- a-GaZnO (Ga:Zn = 1:1), O atom (neighbours Ga at 1.86 Å (which has 4 O), Ga at 1.89 Å (4 O), Zn at 1.96 Å (4 O); 3.16 Å from the defect) at an O vacancy (charge +2; the missing O was bonded to 2 Ga and 1 Zn; nearest metals Zn at 2.7 Å, Ga at 2.7 Å, Ga at 3.1 Å, Zn at 3.7 Å and Ga at 3.8 Å): LAK ΔSCF on r²SCAN geometries (remark: not checked against measurements; a learned potential made the glass; without the cell's charged background, about 0.2 eV higher per unit of positive charge) O 1s core-level binding energy shift relative to the O average in the defect-free film 0.71 eV
- amorphous Al2O3 on amorphous InGaZn4O7, O atom (bonded to 3 Al at 1.81 to 2.02 Å; 4.3 Å from the defect's centre; 5.2 Å into the amorphous Al2O3 from the interface) at an O vacancy (charge +2; 5.1 Å into the amorphous Al2O3 from the interface) in a stack: r²SCAN ΔSCF on HSE06 geometries (remark: atoms' shifts narrowly missed their lab check; one small model of the interface; includes a wider rearrangement of the stack) ΔBE (O 1s, same atom, with defect minus without) 0.74 eV
- a-InZnO (In:Zn = 5:1), O atom (neighbours In at 2.03 Å (which has 5 O), In at 2.03 Å (3 O), In at 2.12 Å (5 O); 2.92 Å from the defect) at an O vacancy holding one H (charge +1; as H on metal; the missing O was bonded to 1 In and 2 Zn; nearest metals In at 1.8 Å, Zn at 2.1 Å, Zn at 2.7 Å, In at 3.6 Å and In at 3.6 Å): r²SCAN ΔSCF (remark: not checked against measurements; a learned potential made the glass; without the cell's charged background, about 0.2 eV higher per unit of positive charge) O 1s core-level binding energy shift relative to the O average in the defect-free film 0.52 eV
- Al2O3/Si(001) interface, O atom (bonded to 1 Si at 1.66 Å and 2 Al at 1.93 to 1.97 Å; 0.9 Å into the amorphous Al2O3 from the interface) in a stack: PBEsol ΔSCF on HSE06 geometries (remark: atoms' shifts narrowly missed their lab check; one small model of the interface) EB − ⟨EB⟩ for O 1s (average taken inside the amorphous Al2O3) -0.33 eV, initial-state component of the oxygen 1s chemical shift from the mean peak position inside the amorphous Al2O3 0.53 eV, final-state contribution to the O 1s core-level shift relative to the mean line inside the amorphous Al2O3 -0.86 eV
- simulation model 2 of a non-crystalline SiO2 layer over non-crystalline InGaZnO4, O atom (bonded to 1 H at 1.00 Å, 1 Zn at 1.87 Å and 1 In at 2.03 Å; bonded to the added H; 5.1 Å into the amorphous InGaZnO4 from the interface) at W on Ga's site with added H (charge +4; 5.9 Å into the amorphous InGaZnO4 from the interface) in a stack: HSE06 ΔSCF (remark: atoms' shifts narrowly missed their lab check; one small model of the interface; includes a wider rearrangement of the stack) ΔBE (O 1s, same atom, with defect minus without) 2.12 eV
- Si0.5Ge0.5(100) with Si–OH and Ge–H on every dimer, alternating sides along the dimer row, O atom (bonded to Mo; one of 2 alike) of intact adsorbed MoO2Cl2, areal coverage of 0.82 per square nanometer: PBEsol ΔSCF on r²SCAN+rVV10 geometries (remark: not checked against measurements; one random arrangement of the alloy; at best metastable, as a reacted form is lower; less sure, as electrons probably drifted into a level that the hole pulls down) O 1s BE shift (reference: O attached to Mo in MoO2Cl2 vapor) -3.24 eV
- amorphous Al2O3 film on amorphous SiO2, O atom (bonded to 1 Si at 1.66 Å and 2 Al at 1.90 to 1.92 Å; 2.4 Å from the defect's centre; 0.2 Å into the amorphous SiO2 from the interface) at an O vacancy (charge 0; 1.2 Å into the amorphous Al2O3 from the interface) in a stack: PBEsol ΔSCF on HSE06 geometries (remark: atoms' shifts narrowly missed their lab check; one small model of the interface) ΔBE (O 1s, same atom, with defect minus without) -0.01 eV, O 1s ΔBE, initial-state part (with defect minus without, same atom) 0.21 eV, final-state component of the O 1s CLS vs. the same atom in the defect-free cell -0.22 eV
- amorphous In-Ga oxide (In:Ga = 3:1), O atom (neighbours In at 2.12 Å (which has 5 O), In at 2.15 Å (6 O), In at 2.31 Å (5 O), In at 2.33 Å (5 O); 2.76 Å from the defect) at an O vacancy holding one H (charge +1; as H on metal; the missing O was bonded to 3 In and 1 Ga; nearest metals In at 2.0 Å, In at 2.2 Å, In at 2.3 Å, Ga at 2.9 Å and In at 3.7 Å): HSE06 ΔSCF on r²SCAN geometries (remark: not checked against measurements; a learned potential made the glass; without the cell's charged background, about 0.2 eV higher per unit of positive charge) O 1s core-level binding energy shift relative to the O average in the defect-free film -0.11 eV